First-principles data

Q: What does r2SCAN give for SrCo2AsP (I4mm)?
A: The perceptual lightness L* is 71, the CIE a* is -2, the b* coordinate in CIELAB colour space is 11 and the C* value in CIELAB color space is 11.